L12-ordered CuAu3(111)/tetragonal CdAs2(110) by r2SCAN+rVV10 with HSE06 band edges (remark: this method failed a lab check: a barrier's change between two metals on one substrate) -> electron barrier 0.363 eV, hole barrier 0.547 eV
orthorhombic PtSi(100)/B1 MgO(100) junction by r2SCAN+rVV10 -> shortest distance across 1.77 Å, interface dipole 2.95 eV
cubic LaPd3(100)/B3 AlSb(100) junction, lattice match 2 by r2SCAN+rVV10 (remark: this method failed a lab check: work of separation) -> work of separation 3.54 J/m²
D8m W5Si3(100)/4H SiC(10-10) by r2SCAN+rVV10 with HSE06 band edges (remark: this method failed a lab check: a barrier's change between two metals on one substrate) -> electron barrier 1.54 eV, hole barrier 1.61 eV
Sr3Al2O6 [I4/mmm] by G0W0 from r2SCAN, before the exciton -> calculated band gap by G0W0, before the exciton 4.54 eV
Co(0001) deposited on ZrSiO4(100) (zircon type) by r2SCAN+rVV10 (remark: this method failed a lab check: a work of adhesion's change between two substrates) -> work of separation 1.03 J/m², work of adhesion (at most twice the metal's surface energy) 1.03 J/m², contact angle 127 degrees
cubic TbNiSb(110) with a cubic Xe(110) overlayer by r2SCAN+rVV10 with HSE06 band edges (remark: 4f levels left out) -> valence offset (film less substrate) -5.06 eV, conduction offset (film less substrate) 1.46 eV
hexagonal BeO(10-10)/tetragonal MgH2(110) junction, lattice match 3 by r2SCAN+rVV10 -> work of separation 0.942 J/m², shortest distance across 1.47 Å, interface dipole -0.659 eV
Fm-3m NaBr(110) on Cmcm InVO4(001) by r2SCAN+rVV10 with HSE06 band edges -> valence offset (film less substrate) 0.868 eV, conduction offset (film less substrate) 1.56 eV
MgPSe3/PtTeSe van der Waals heterostructure by HSE06 with r2SCAN's spin-orbit shift -> calculated lower sheet's gap 1.13 eV, calculated upper sheet's gap 3.04 eV
cubic AlAs(110) with a matlockite-type BaHCl(001) overlayer by r2SCAN+rVV10 with HSE06 band edges -> valence offset (film less substrate) -1.65 eV, conduction offset (film less substrate) 0.808 eV
Pnma NaMgF3(001) on R3c LiTaO3(11-20) by r2SCAN+rVV10 -> work of separation 2.19 J/m², shortest distance across 1.99 Å, interface dipole -1.24 eV
hexagonal AgCoO2(10-10) with a tetragonal MnO2(110) overlayer by r2SCAN+rVV10 with HSE06 band edges -> valence offset (film less substrate) 0.0551 eV, conduction offset (film less substrate) -0.965 eV
tetragonal BaTiO3(110) with a cubic SrF2(110) overlayer by r2SCAN+rVV10 with HSE06 band edges -> valence offset (film less substrate) -3.11 eV, conduction offset (film less substrate) 2.68 eV
GaAs1−xSbx (x = 0.4375)/AlAs heterojunction (substrate: AlAs0.75Sb0.25(001)) by HSE06+SOC -> electron barrier from the first layer into the second 0.0565 eV, hole barrier from the first layer into the second 0.940 eV, calculated first layer's gap 0.796 eV, calculated second layer's gap 1.79 eV
orthorhombic Cu2SnTe3(010)/rhombohedral double perovskite Ba2BiSbO6(10-14) by r2SCAN+rVV10 with HSE06 band edges (remark: this method failed a lab check: a barrier's change between two metals on one substrate) -> electron barrier 0.820 eV, hole barrier 1.88 eV